revPBE gives InAl5P6 (Cm, monoclinic) a calculated band gap of 1.8 eV.